SrSbVO5 [P-1], -2% biaxial strain in the (100) plane / DFT (r2SCAN) (remark: doubtful) / average electron effective mass: 2.53 m₀